Simulation summary

1. pyrite-type IrO2: PBEsol calculated bandgap 0.00 eV; vs measured: IrO2 (rutile, P42/mnm): band gap = 0 eV (metallic, no gap)
2. tetragonal Cu2GeSiY (I4mm, tetragonal): HSE12s calculated bandgap 0.00 eV
3. cubic AgBC4N4 (P-43m, cubic), +0.75% [111] uniaxial strain: RS-DDH calculated bandgap 8.08 eV
4. trigonal C3NbSi2 (P3m1, trigonal): PBEsol+DMFT calculated bandgap 0.00 eV
5. tetragonal ordered K0.5Na0.5AlSi (P4mm, tetragonal): AM05 calculated bandgap 0.00 eV
6. orthorhombic SSi (Cmc2_1, orthorhombic), (010) biaxial strain, ε = +1%: OFR2 (remark: doubtful: so small a gap may close between the k-points) calculated bandgap 0.10 eV
7. GaSb3Se4Te2 (R3m): LDA calculated bandgap 0.00 eV
8. tetragonal Ba2FLuO3 (P4/nmm, tetragonal): HSE06 calculated bandgap 4.84 eV
9. ZrTiSi2O8 (Immm): HSE06 calculated bandgap 2.91 eV
10. GaNbO4 (I-4): HSE06 calculated bandgap 6.59 eV
11. monoclinic AlBiSe2 (C2/c, monoclinic), keeping the AlBiS2 lattice: HSE06 calculated bandgap 0.00 eV
12. cubic GaHf2Zn (Fm-3m, cubic): PBEsol calculated bandgap 0.00 eV
13. orthorhombic CoGe2 (Cmce, orthorhombic), (001) biaxial strain, ε = -0.75%: OFR2 calculated bandgap 0.00 eV; vs measured: unstrained CoGe2 (phase not stated): band gap = 0 eV (metallic, no gap)
14. rhombohedral HgILiSe (R3m, rhombohedral): evGW0@r2SCAN calculated bandgap 0.96 eV
15. trigonal Mo4Nb2W3 (P-3m1, trigonal): HSE06 calculated bandgap 0.00 eV
16. B-type O3Sc2: DD-RSH-CAM+SOC calculated bandgap 6.59 eV; vs measured: O3Sc2 (cubic, Ia-3): band gap = 6.0 eV
17. monoclinic BrIK (C2/m, monoclinic): PBEsol calculated bandgap 2.03 eV
18. orthorhombic Ag2S2SnTe (Imm2, orthorhombic): LDA calculated bandgap 0.00 eV
19. monoclinic I6MgSr2 (C2/m, monoclinic): DSH calculated bandgap 5.31 eV
20. damiaoite (In2Pt), [110]–[001] shear strain: +3%: r²SCAN calculated bandgap 0.00 eV
21. triclinic AgLiSe3SiTeZn (P1, triclinic): HSE06 calculated bandgap 1.75 eV
22. CaHfN2 (R-3m): WC calculated bandgap 0.42 eV
23. tetragonal AgMg4Rh (P4/mmm, tetragonal): HISS+SOC calculated bandgap 0.00 eV
24. Ge2Y2S5 (P-3m1), on the lattice of Ge2Bi2S5: DD-r2SCANH calculated bandgap 1.58 eV